Computed values

reaction [VO(OH)3] + C6H8O7 ⇌ [VO(C6H6O7)(OH)(H2O)] + H2O in aqueous solution, ligand, in any protonation state: citrate | r2SCAN-D4/SMD//B3LYP-D4 with no outer waters (remark: not checked against measurements, and ωB97M-V/SMD's mean absolute error on binding constants is 9.3 log units) | log K value for the reaction at 25 °C: 2.3
amorphous gallium-zinc oxide (1:5 Ga:Zn), O atom (neighbours Ga at 1.88 Å (which has 4 O), Zn at 1.93 Å (4 O), Zn at 2.09 Å (4 O), Zn at 2.10 Å (4 O); 1.54 Å from the defect) at an O vacancy (charge +2; the missing O was bonded to 1 Ga and 3 Zn; nearest metals Zn at 1.8 Å, Zn at 2.1 Å, Zn at 2.3 Å, Ga at 2.5 Å and Zn at 3.2 Å) | r2SCAN with half a core hole (remark: such values missed their lab check; a learned potential made the glass) | defect-induced shift of the same atom's O K-edge onset: 0.25 eV | E_centroid(with defect) − E_centroid(without defect) for the same atom's O K-edge absorption: -0.02 eV
β-gallia (space group C2/m, monoclinic), Li interstitial next to a substitutional N impurity at the O site, charge +1, spin 1/2, on the O site with 3 Ga at a mean 1.87 Å, about C1 symmetry, nucleus: O with 3 Ga at 1.84 to 1.96 Å, 2.69 Å from the atom with the most spin | HSE06 | ¹⁷O principal hyperfine coupling constant (smallest in magnitude): -10.9 MHz | oxygen-17 hyperfine interaction tensor eigenvalue with the middle absolute value: -10.9 MHz | largest-magnitude principal value of the ¹⁷O hyperfine tensor: -37.4 MHz | core contribution to the ¹⁷O Fermi contact term: 7.14 MHz
the aqueous cleavage of the Zr-O bond of Zr(OH)3-OZr(OH)3 (a cluster model of ZrO2) by HF2⁻, 4 further explicit waters, etchant at 1 mol/L, a path on which the metal first binds the new group | PBE0-D3(BJ)/SMD//B3LYP-D4 (remark: this method missed its lab check; includes the metal's uptake of water; the metal may hold too few waters; forms with a further bridge, which can be much lower, were left out) | Gibbs free energy of association of the separated reactants into the reactant complex at 25 °C: -63.2 kJ mol⁻¹ | free energy of the Zr–F bond-forming transition state TS1 relative to the isolated reactants at 25 °C: -30.6 kJ mol⁻¹ | relative free energy ΔG of IM1 at 25 °C (bond still intact, new ligand other than water at the metal centre, separated reactants taken as zero): -95.7 kJ mol⁻¹ | G(TS2) − G(separated reactants), Zr–F forming, Zr–O breaking, 25 °C: -66.4 kJ mol⁻¹ | Gibbs free energy of the second intermediate (bond intact, new non-water ligand on the metal) relative to the separated reactants at 25 °C: -122.5 kJ mol⁻¹ | Gibbs energy of the third transition state relative to the separated reactants (Zr-O forms and Zr-O breaks, 25 °C): -68.9 kJ/mol
dissociation of adsorbed CH3CHCH2N(CH3)CH3 into adsorbed CH3CHCH2 and N(CH3)2 on the Al-terminated Ni2Al3(10-11) surface | r2SCAN+rVV10//rev-vdW-DF2 (remark: the same calculation in rev-vdW-DF2 missed its lab check) | activation energy (E_a) relative to the adsorbed reactant state: 1.29 eV
α-cristobalite SiO2(101) with 4.9 single silanols per nm², band of the antisymmetric B-Cl stretch of Cl bonded to B (mixed with the skeletal bend at B bonded to two Cl and O; one mode per cell) at the reacting site after the step O-SiMe3* + BCl3 → O-BCl2* + SiMe3Cl (earlier: SiMe3(NMe2) binds at O-H and loses NMe2 as HNMe2), 1.6 nm² cell | r2SCAN+rVV10 (remark: not checked against measurements; the product may have lower forms) | per-cell infrared absorption intensity for light polarized normal to the surface: 38 km/mol
adsorbate-free Co(0001) surface, ordered monolayer of the carboxylic acid C11H5F17O2 (R-COOH → RCOO* + ½ H2, R = 1H,1H,2H,2H-perfluorodecyl), grafting density 3.17 molecules/nm², 1 per simulation cell | rev-vdW-DF2 (remark: not checked against measurements) | SAM formation energy per molecule vs the unfunctionalized surface and gas-phase precursor (negative if exothermic): -1.63 eV | reaction energy per unit area relative to the uncoated surface and gas-phase molecules (negative = favorable): -5.2 eV/nm² | substrate work function before coating: 5.23 eV
thermal ALD of NiAl on Al/Ni-terminated NiAl(110) from Ni(iPr-amd)2, then Al(CH3)3, doses: 10 Pa for 2 s then 100 Pa for 10 s, with 5 s purges, iPr-amd: N,N'-diisopropylacetamidinate | a mean-field microkinetic model on r2SCAN+rVV10//rev-vdW-DF2 (worse than guessing on published processes) (remark: this model missed its lab check; the precursor already loosens a ligand as it lands; the model has no sink for the precursor's carbon, so any that stays limits growth; no growth of NiAl, with solid C favoured; that may be false, as this functional puts deposition too far uphill; not yet steady) | net growth per cycle of aluminum at a deposition temperature of 300 °C: 0.14 atoms/nm² | net growth per cycle of nickel at a deposition temperature of 300 °C: 0.00 atoms/nm² | net growth per cycle of aluminum at a deposition temperature of 400 °C: 0.040 atoms/nm² | net growth per cycle of nickel at a deposition temperature of 400 °C: 0.00 atoms/nm²
InF3(s) (space group R-3c), etch reaction InF3(s) + 2 PEt3(g) → InF3(PEt3)2(g) | r2SCAN+rVV10 | net reaction energy per atom removed: 0.51 eV
O vacancy near the Al2O3/In-terminated InP(001) interface, 4.6 Å into the amorphous Al2O3 from interface 1, the upper cation-terminated (001) face of InP against Al2O3, at a site bonded to 3 Al | TASK (remark: one site in one model; one charge is only metastable; a charge may be bound only by the small cell; the same calculation in HSE06 missed its lab check) | thermodynamic charge transition level ε(+1/0) referenced to the InP valence band maximum: 2.57 eV
bare RuAl(110), ordered monolayer of the thiol C12H23F3S (R-SH → RS* + ½ H2, R = 12,12,12-trifluorododecyl), 3.19 molecules per nm², 2 per cell | rev-vdW-DF2 (remark: this kind of calculation missed its lab check; r2SCAN+rVV10's magnetism here may be an artefact; such tilts were far too large) | avg. tail tilt vs. surface normal: 56 °
Ti_3 cluster on the clean wurtzite ZnO(10-10) surface, putative ground state, reactive adsorption included | r2SCAN+rVV10 (remark: may include a change of the surface itself; an atom lies within the surface; it reacts with the surface, and a lower structure may well be missing) | minimum Ti–Ti distance within the cluster: 3.25 Å | total Hirshfeld spin moment of the cluster: 0.0 μB | binding energy of the cluster to the surface, relative to the free cluster in the same frozen geometry (positive if bound): 19.95 eV
wurtzite aluminium nitride (space group P6_3mc, hexagonal), substitutional Mo impurity at the Al site, spin magnetic moments of 3 and 4 μB in charge states 0 and -1, respectively, metastable in charge state 0 | HISS (remark: such barriers missed their lab check, and real ones can be far lower) | ΔE_b for electron capture, q = 0 (classical, from potential energy curves along the configuration coordinate): 0.46 eV | nonradiative electron capture barrier in the Marcus approximation, charge state 0 before capture: 0.37 eV
4H-carborundum, F interstitial next to a substitutional Al impurity at the Si site, hexagonal Si site, spin moment 1 μB in charge state -1 and 0 μB in charge state -2 | HSE06 (remark: one charge is never the lowest (negative U); the pair isn't bound at some charges) | mass-weighted displacement ΔQ between charge states -1 and -2: 1.87 amu^½ Å | max. atomic displacement, -1/-2: 0.25 Å
baddeleyite-type hafnium dioxide, substitutional Ta impurity at the Hf site next to a substitutional Mg impurity at the Hf site, lowest-energy structure taken separately for each charge | DD-r2SCAN (remark: the pair may not be bound; the supercell may bias an open shell's anisotropy; not checked against measurements) | P_min (q = -3, E_F at VBM), lowest principal value of the elastic dipole tensor P_ij (P > 0 for expansion): -1.9 eV | middle eigenvalue of the elastic dipole tensor, charge state -3, E_F at the valence band maximum (positive for lattice expansion): 3.9 eV | P_max(q = -3, E_F = E_VBM), largest eigenvalue of the elastic dipole tensor (positive = expansion): 14.9 eV
hexagonal lanthanum(III) oxide (space group P-3m1, trigonal), substitutional N impurity at the O site, total spin moment of 1 μB in the 0 charge state and 0 μB in the -1 charge state | HSE06 | (0/−) acceptor level above the valence band: 2.30 eV | (0/−) acceptor level below the conduction band: 2.94 eV
zircon-type hafnium(IV) silicate, substitutional Bi impurity at the Si site | HSE06 (remark: a further charge may be stable; this method missed its lab check) | most positive stable charge state: 1 e
Nb diffusion along the Σ17 (530)[001] symmetric tilt grain boundary in bcc Mo | PBEsol (remark: the same calculation in r2SCAN missed its lab check) | energy of the segregated solute minus that at its most stable site in bulk Mo: -0.17 eV
bare InAs(110) surface with no adsorbates, band of the symmetric C-H stretch of CH3 bonded to N (one mode per cell) at the reacting site after the step SiMe3(NMe2) → SiMe3* + NMe2*, 1.6 nm² supercell | r2SCAN+rVV10 (remark: the product may have lower forms) | ω_harm: 2889 1/cm | anharmonic wavenumber estimated from a Morse potential: 2757 1/cm | harmonic vibrational frequency upon H-to-D isotopic substitution: 2078 1/cm
Cl elimination from adsorbed MoOCl4 to adsorbed MoOCl3 on Si-terminated Mo3Si(110) already carrying 7.4 Cl/nm², 1.35 nm² surface supercell | harmonic transition-state theory on r2SCAN+rVV10//rev-vdW-DF2 (remark: the same calculation in rev-vdW-DF2 missed its lab check on clean surfaces' barriers; the layer rearranges into a higher form than its reference, and a lower one may exist; any barrier to entering the layer is left out; only an estimate, as no saddle converged; may be too fast, as any rise to the separated fragments isn't counted) | base-10 logarithm of the reaction probability per incident gas molecule at 300 °C, if not blocked by the layer: -6.8
amorphous InGaZnO_x (In/Ga/Zn molar ratio 3/2/1), Ga atom (neighbours O at 1.83, 1.84, 2.06 and 2.30 Å; H at 1.59 Å; nearest metal Zn at 3.00 Å; 1.59 Å from the defect) at an O vacancy holding one H (charge -1; as H on metal; the missing O was bonded to 2 In and 2 Ga; nearest metals Ga at 1.6 Å, In at 2.1 Å, Ga at 2.2 Å, In at 2.8 Å and Zn at 3.4 Å) | r2SCAN (remark: not checked against measurements; a learned potential made the glass; it may ionize in a larger cell; metals trap two of the electrons, and in HSE06 such forms are almost never as stable as charge +1; without the cell's charged background, about 0.2 eV higher per unit of positive charge; with the core hole its sign may differ) | initial-state Ga 1s binding energy relative to the average for gallium in the defect-free film: -0.13 eV | ΔE_B(Ga 1s, initial state) with respect to the same site in the defect-free cell: -0.15 eV
F-terminated Ge(111) with one F per top-layer Ge atom, etch step (*Ge)3GeF + H2O(g) → (*Ge)3Ge(OH) + HF(g) (H2O replacing F), surface unit cell of 1.25 nm² | rev-vdW-DF2//r2SCAN+rVV10 (remark: not checked against measurements) | ΔE_ads before reaction (negative if bound): -0.46 eV | reaction energy ΔE = E(separated products) − E(separated reactants): 0.12 eV | reaction energy from the separated reactants to the adsorbed products, before desorption: -0.26 eV | energy of the desorbed gaseous product relative to its adsorbed state: 0.38 eV
amorphous indium-gallium oxide (2:1 In:Ga), O atom (bonded to 3 In and 1 Ga at 1.82 to 2.56 Å), defect-free, melt-quenched sample 5 | LAK on r2SCAN geometries (remark: such values missed their lab check; a learned potential made the glass) | ¹⁷O NMR quadrupolar coupling parameter C_Q: 3.39 MHz
wurtzite polymorph of BeO, stress-free, uniform polarization reversal through the layered hexagonal structure | r2SCAN+rVV10 (remark: the band's highest image may be no saddle) | volume per cation site (TS): 15.01 Å^3 | lattice parameter ratio c/a of the transition-state structure: 1.756 | calculated E_g (at the transition state): 7.1 eV
rutile GeO2 (space group P42/mnm), Mo on Ge's site, net spin 2 μB at charge 0 and 3 μB at charge -1 | r2SCAN + one-dimensional multiphonon theory with HSE06 coupling (remark: one charge would lose its carrier to a band; other routes probably dominate; such values missed their lab check badly, and real capture can be far faster) | direct multiphonon-emission cross section for valence-band hole capture at 300 K, q = -1: 4.4e-23 cm²
initially clean Al(111) with 10.9 F atoms added per nm², recoil ejection of AlF from the surface, outward normal recoil on the AlF moiety as a whole, bridging ligands shared with neighbours included, surface coordination 6 Al-Al/1 F-Al, Al 4.28 Å down from the highest atom, 0.83 nm² surface cell, 0 K, 4.375 eV, one trajectory | r2SCAN molecular dynamics | normal kinetic energy of AlF at 13.76 fs: 3.48 eV | normal kinetic energy of AlF at 28.19 fs: 2.36 eV | normal kinetic energy of AlF at 44.61 fs: 1.42 eV | normal kinetic energy of AlF at 70.34 fs: 0.50 eV | normal kinetic energy of AlF at 119.37 fs: 0.17 eV | normal kinetic energy of AlF at 168.41 fs: 0.27 eV
MgO (space group Fm-3m), Pb on Mg's site, net spin 0 μB at charge +2 and 1 μB at charge +1 | HSE06 (remark: such values missed their lab check) | emission FWHM at 0 K for electron capture in charge state +2: 0.84 eV | luminescence band width at 0 K for capture of a hole by the defect with charge +1: 0.76 eV
Si0.5Ge0.5(100), with OH on each dimer's Si and H on its Ge, on alternate sides of the row, band of the Ge-H stretch of GeH bonded to three Si (one mode per cell) at the reacting site before the step O-H* + SiMe3(NMe2) → O-SiMe3* + HNMe2, 1.2 nm² cell | PBEsol (remark: not checked against measurements; one random arrangement of the alloy) | per-cell infrared absorption intensity for light polarized normal to the surface: 33 km/mol
bare Cu(111), Si atom (bonded to 2 H and 2 N, and to 2 Cu of the surface) of intact adsorbed SiH2(NMe2)2, coverage 1.14 per nm² | PBEsol ΔSCF on r2SCAN+rVV10 geometries (remark: its lab check passed, but had no case like this) | Si 2p3/2 core-level binding energy relative to E_F (calibrated against one experimental peak): 100.75 eV
anatase TiO2(001) without adsorbates, etch step CCl4(g) → CCl3 (near the surface, with no covalent bond to it) + Cl (on 1 Ti), with the surface's Ti-O and Ti-O parted, where the CCl3 is held as a cation (CCl4 breaking its C-Cl bond), surface unit cell of 1.28 nm² | HSE06-D3(BJ)//r2SCAN+rVV10 (remark: not checked against measurements; the surface is metastable, as it has a lower form) | ΔE_ads before reaction (negative if bound): -0.69 eV | reaction energy relative to the separated reactants: -0.15 eV
diamond cubic Si (space group Fd-3m), Au on Si's site next to S on Si's site, charge +1, spin 1, about C3v symmetry, nucleus: Si with 4 Si at 2.33 to 2.36 Å, 3.81 Å from the atom with the most spin, mean of 3 alike | PBEsol on HSE06 geometries (remark: the ground state is unsure; the isotropic part lacks core polarization) | Fermi-contact hyperfine coupling a for silicon-29: 1.90 MHz | anisotropic HF interaction constant b for ²⁹Si (defined by A∥ = a + 2b): -0.54 MHz
gaseous RuCp(SiH3)(CO), name: carbonyl(cyclopentadienyl)(silyl)ruthenium | binary-encounter-Bethe (BEB) theory on G0W0 levels//ωB97X-D3(BJ) (remark: not checked against measurements) | peak electron-impact TICS: 26.4 Å² | electron energy E_max at peak ionization cross section: 72 eV